Calculated properties

When PtAl (P213) is measured, the density is 12.8 g/cm³ (X-ray). We ran GGA-PBEsol on PtAl (space group P4/mmm) and found that its cell parameter a is 3.192 Å, its unit-cell parameter c is 2.814 Å, its mass per unit volume is 12.86 g/cm3, its nearest-neighbor distance averaged over all atoms is 2.660 Å and its shortest interatomic distance is 2.660 Å.
When a P-for-S substitution (P_S) (next to 1 Mo and 2 W) in monoclinic ordered W0.5Mo0.5S0.5Se1.5 (space group Cm, monoclinic) (1 in 4) is calculated with PBE+D3(BJ), the cell parameter a is 25.53 Å, the lattice constant b is 3.261 Å, the unit-cell parameter c is 5.638 Å, the average distance from the impurity site to the 3 nearest atoms is 2.418 Å and the relative change in volume per atom is -0.758 %.
When a N-for-O substitution (N_O) (next to 2 Mg and 2 Ti) in orthorhombic MgZrTiO5 (magnesium zirconium titanium oxide) (space group Amm2, orthorhombic) (10% N) is calculated with r²SCAN, the cell parameter a is 10.32 Å, the lattice constant b is 3.846 Å, the unit-cell parameter c is 10.18 Å, the average distance from the impurity site to the 4 nearest atoms is 2.110 Å and the relative change in volume per atom is 1.501 %.
We ran GGA-PBE on a Ge-for-Al substitution (Ge_Al) in D0c Pt3Al (1 in 8) and found that its cell parameter a is 5.517 Å, its unit-cell parameter c is 7.954 Å, its average distance from the impurity site to the 12 nearest atoms is 2.797 Å and its relative change in volume per atom is 0.421 %.